Simulation summary

Calculations on the conversion of S(O)2(OH)(OOH) and SiH(SiH3)2(OSiH3) to H2SO4 and Si(OH)(SiH3)2(OSiH3) in an aqueous medium (purely implicit solvation in pure water, undissociated molecules at 1 M) with r2SCAN-D4/SMD//B3LYP-D4 (remark: checked against only a few measurements) yield a Gibbs energy of reaction at 25 °C of -441.3 kJ/mol.